Computed values

With LAK, we obtain for HfPdSb (P-62m, hexagonal) (under biaxial strain of +1% in the (0001) plane) a theoretical energy band gap of 0.00 eV.
Calculations on NaLaRu2O6 (P4/mmm) with DFT-PBEsol yield a theoretical energy band gap of 0.00 eV.
With MS0, we obtain for Fe₇Pb (I4/mmm, tetragonal) a theoretical energy band gap of 0.00 eV.
With HSE06+D3, we obtain for HfTiSnS6 (R-3) a theoretical energy band gap of 1.09 eV.